1. adsorbate-free Ru(0001) surface, ordered monolayer of the thiol C6H6S (R-SH → RS* + ½ H2, R = phenyl), 3.97 molecules per nm², 2 per cell: rev-vdW-DF2 (remark: this kind of calculation missed its lab check; a ring has leant over, and binds through its carbons) coating thickness t (highest atom of the surface before coating to highest atom of the monolayer, H ignored) 4.9 Å
2. 4H-carborundum, Sc(Si)–F(C) complex, 4H polytype, charge +1, spin 1/2, on the hexagonal site of C and the quasi-cubic site of Si, about Cs symmetry, nucleus: Si with 4 C at 1.87 to 1.90 Å, 2.92 Å from the atom with the most spin, mean of 2 alike: PBEsol on HSE06 geometries (remark: the isotropic part lacks core polarization) isotropic ²⁹Si hyperfine parameter A_iso -29.8 MHz, ²⁹Si anisotropic hyperfine parameter b (with A∥ = a + 2b) -1.97 MHz
3. w-aluminium nitride, Sc(Al)–Be(Al) complex, charge 0, spin 1/2, about C1 symmetry, nucleus: N with 4 Al at 1.89 to 1.90 Å, 2.87 Å from the atom with the most spin: HSE06 ¹⁴N A-tensor eigenvalue of smallest magnitude 1.30 MHz, nitrogen-14 hyperfine interaction tensor eigenvalue with the middle absolute value 1.34 MHz, largest-magnitude principal value of the ¹⁴N hyperfine tensor 8.99 MHz, core polarisation term of the ¹⁴N isotropic HFCC -2.38 MHz
4. amorphous In-Zn oxide (In:Zn = 1:3), O atom (of a hydroxyl; neighbours Zn at 2.07 Å (which has 4 O), In at 2.22 Å (6 O), In at 2.35 Å (6 O); H at 0.974 Å; 0.97 Å from the defect) at interstitial H (charge +1; as a hydroxyl; nearest metals Zn at 2.4 Å, In at 2.5 Å, Zn at 2.5 Å, In at 2.6 Å and Zn at 3.0 Å): r2SCAN with a full core hole (remark: such values missed their lab check; a learned potential made the glass) shift in the O K-edge absorption threshold with respect to the same atom without the defect 2.04 eV, O K-edge absorption centroid shift relative to the same atom without the defect 0.83 eV
5. H_ad–Y_W complex, free-standing 2H-phase WS₂ single layer: HSE06 (remark: the same atoms are lower as another defect; a lower bound, as the guest's own compounds aren't counted; not checked against measurements) neutral defect formation energy under W-rich conditions, with Y referenced to hcp Y and H to H₂ gas 1.37 eV, neutral defect formation energy under S-rich conditions, with Y referenced to hcp Y and H to H₂ gas -1.38 eV
6. baddeleyite (zirconium(IV) oxide), Au(Zr) defect, net spin 1 μB at charge +2 and 0 μB at charge +1, in a metastable form at charge +1: HSE06 (remark: the host also self-traps holes; from an extrapolated curve; such barriers missed their lab check, and real ones can be far lower) hole capture barrier from Marcus theory (initial charge state +1) 0.12 eV
7. amorphous indium-gallium oxide (3:1 In:Ga), H atom (neighbours In at 1.70 Å (which has 4 O), In at 2.03 Å (4 O); nearest O at 2.30 and 2.52 Å) at an O vacancy with one H 2.3 Å away (charge -1; as H on metal; the missing O was bonded to 4 In; the metals nearest to the vacant site are Ga at 1.6 Å, In at 2.2 Å, In at 2.3 Å, In at 2.6 Å and In at 3.7 Å): r2SCAN (remark: such values missed their lab check, which had only other elements; a learned potential made the glass; it may ionize in a larger cell; metals trap two of the electrons, and in HSE06 such forms are almost never as stable as charge +1) ²H QCC (C_Q) 0.083 MHz, quadrupole asymmetry parameter η 0.14
8. CH₃CH₂OH* → CH₃CHOH* + H* on Mo(110) precovered with 10.7 CO/nm², 1.12 nm² cell: r2SCAN+rVV10//rev-vdW-DF2 (remark: the same calculation in rev-vdW-DF2 missed its lab check on clean surfaces' barriers; it binds differently on the clean surface) coverage-induced shift of the transition-state energy from its clean-surface value, both relative to the gas phase 0.71 eV
9. In-Ga-Zn oxide (amorphous, 3:1:1 metal atomic ratio), In atom (bonded to 6 O; 3.95 Å from the defect) at an O vacancy holding one H (charge +1; as H on metal; the missing O was bonded to 3 In and 1 Zn; nearest metals In at 2.1 Å, In at 2.2 Å, Zn at 2.2 Å, In at 2.4 Å and Ga at 2.9 Å): r2SCAN (remark: such values missed their lab check, which had only other elements; a learned potential made the glass) C_Q(¹¹⁵In) 121 MHz, quadrupole asymmetry parameter η 0.61
10. Si₂H₆* dissociating to SiH₃SiH₂* + H* on Rh(111) at 2.5 Me-amd/nm², 1.57 nm² cell, Me-amd: N,N'-dimethylacetamidinate: rev-vdW-DF2 (remark: this method missed its lab check on clean surfaces' barriers; the saddle has no imaginary mode on a rigid slab; the saddle is mainly another motion than the bond's breaking; further bonds break past the saddle) transition-state energy relative to the gas-phase reactant -0.06 eV
11. IrCl(CO)₃* → Ir(CO)₃* + Cl* on Al/Ir-terminated IrAl(110) with 5.9 preadsorbed CH₃ per nm², 1.02 nm² cell: harmonic transition-state theory on r2SCAN+rVV10//rev-vdW-DF2 (remark: the same calculation in rev-vdW-DF2 missed its lab check on clean surfaces' barriers; the saddle has no imaginary mode on a rigid slab; may be too fast, as any rise to the separated fragments isn't counted) log10(kf/s⁻¹) at 200 °C 7.2, log10(kf/s⁻¹) at 300 °C 8.1, log10(kf/s⁻¹) at 400 °C 8.8, log10 of the reactive uptake coefficient at 300 °C, excluding site blocking by the layer 0.0
12. near-interface V_O in a HfO₂/SiO₂/Si(001) heterostructure, 0.9 Å into the amorphous HfO2 from interface 3, the second interface of SiO2 with HfO2, at a site bonded to 2 Hf + 1 Si: HSE06 (remark: one site in one model; its rebonding leaves an atom further out short of a bond) net magnetic moment (spin only) in charge state +2 0.00 Bohr magnetons, minimum Hf–Hf distance across the vacancy (q = +2) 3.72 Å